Calculated properties

Calculations on Sc3SbTe2 in C2/c with r2SCAN+rVV10 yield a unscreened plasma energy of free electrons of 3.91 eV, a least unscreened plasma energy over polarisations of 3.32 eV, a lowest plasmon of 16.39 eV, a sunlight absorbed by an opaque piece of 59 %, a daylight through a 10 nm film of 51 % and a width of hyperbolic range of 0.00 eV.

With r2SCAN meta-GGA, we obtain for Ta2Ni3Zn in P6_3/mmc a unscreened plasma energy of free electrons of 3.02 eV, a least unscreened plasma energy over polarisations of 2.96 eV, a lowest plasmon of 18.48 eV, a plasmonic quality −ε1/ε2 at 633 nm of 0.10, a sunlight absorbed by an opaque piece of 36 % and a daylight through a 10 nm film of 17 %.

With r2SCAN meta-GGA, we obtain for ZrRh5In2 in I4/mmm a unscreened plasma energy of free electrons of 2.80 eV, a least unscreened plasma energy over polarisations of 2.06 eV, a lowest plasmon of 11.64 eV, a plasmonic quality −ε1/ε2 at 633 nm of 0.15, a sunlight absorbed by an opaque piece of 37 % and a daylight through a 10 nm film of 17 %.

Calculations on RhPdCuGe in F-43m with r2SCAN meta-GGA yield a unscreened plasma energy of free electrons of 5.82 eV, a lowest plasmon of 13.62 eV, a plasmonic quality −ε1/ε2 at 633 nm of 0.02, a sunlight absorbed by an opaque piece of 41 %, a daylight through a 10 nm film of 32 % and a mean interband ε2 from 800 to 2500 nm of 20.

Calculations on Y3Zn4Ga4 in Immm with r2SCAN meta-GGA yield a unscreened plasma energy of free electrons of 4.19 eV, a least unscreened plasma energy over polarisations of 2.85 eV, a lowest plasmon of 13.92 eV, a plasmonic quality −ε1/ε2 at 633 nm of 0.12, a sunlight absorbed by an opaque piece of 44 % and a daylight through a 10 nm film of 38 %.

Calculations on Ni2AuTe3 in P-3m1 with r2SCAN meta-GGA yield a unscreened plasma energy of free electrons of 3.15 eV, a least unscreened plasma energy over polarisations of 2.73 eV, a lowest plasmon of 17.12 eV, a plasmonic quality −ε1/ε2 at 633 nm of 0.28, a sunlight absorbed by an opaque piece of 39 % and a daylight through a 10 nm film of 21 %.

With r2SCAN meta-GGA, we obtain for Ba3CuGa4 in Pmmn a unscreened plasma energy of free electrons of 2.05 eV, a least unscreened plasma energy over polarisations of 0.92 eV, a lowest plasmon of 10.36 eV, a sunlight absorbed by an opaque piece of 48 %, a daylight through a 10 nm film of 28 % and a width of hyperbolic range of 0.00 eV.

With r2SCAN meta-GGA, we obtain for Nb2Ni3Ir3 in Pmmm a unscreened plasma energy of free electrons of 3.58 eV, a least unscreened plasma energy over polarisations of 3.41 eV, a lowest plasmon of 14.47 eV, a sunlight absorbed by an opaque piece of 37 %, a daylight through a 10 nm film of 9 % and a width of hyperbolic range of 0.00 eV.

With r2SCAN meta-GGA, we obtain for La3Cu2Al7 in R-3m a unscreened plasma energy of free electrons of 3.55 eV, a least unscreened plasma energy over polarisations of 3.20 eV, a lowest plasmon of 13.30 eV, a plasmonic quality −ε1/ε2 at 633 nm of 0.13, a sunlight absorbed by an opaque piece of 37 % and a daylight through a 10 nm film of 15 %.

Calculations on Pd8AgGe2 in Immm with r2SCAN meta-GGA yield a unscreened plasma energy of free electrons of 4.38 eV, a least unscreened plasma energy over polarisations of 4.14 eV, a plasmonic quality −ε1/ε2 at 633 nm of 0.52, a sunlight absorbed by an opaque piece of 35 %, a daylight through a 10 nm film of 26 % and a width of hyperbolic range of 0.00 eV.

With r2SCAN meta-GGA, we obtain for Ba2Au3Sn4Ge in P-4m2 a unscreened plasma energy of free electrons of 3.67 eV, a least unscreened plasma energy over polarisations of 2.17 eV, a lowest plasmon of 11.26 eV, a plasmonic quality −ε1/ε2 at 633 nm of 0.07, a sunlight absorbed by an opaque piece of 39 % and a daylight through a 10 nm film of 26 %.

With r2SCAN meta-GGA, we obtain for La2NbRh4As3 in P-4m2 a unscreened plasma energy of free electrons of 1.70 eV, a least unscreened plasma energy over polarisations of 1.55 eV, a lowest plasmon of 14.98 eV, a sunlight absorbed by an opaque piece of 51 %, a daylight through a 10 nm film of 24 % and a width of hyperbolic range of 0.00 eV.